Formula & Space group & System & Functional & Result \\
\hline
CdUO$_4$ & No. 65 & - & HSE & calculated lowest direct band-gap energy E$_{dir}$ 3.990 eV \\
berndtite (SnS$_2$) & No. 164 & Li substituting for Sn, 11.1% Li & rVV10 & total magnetic moment per cell 0.925 Bohr magnetons; max. atomic spin moment m$_s$ 0.113 Bohr magnetons \\
HfNiSi & R-3m & Zr substituting for Hf (10-fold site), 8.33% Zr & GGA-PBEsol & calculated energy separation between the highest filled and lowest empty states 0.073 eV \\
Pb$_{12}$Mg$_3$Te$_2$S$_{10}$Se$_3$ & No. 8 & middle pair & HSE & lattice parameter along the a axis 7.355 Å; unit cell dimension b 12.52 Å; lattice parameter c 17.66 Å; minimum Te–Te separation 7.099 Å \\